Crystal; Symmetry; Theory; Computed electronic band gap [eV]
CuPO₂; I4̄2d; optB88-vdW; 0.00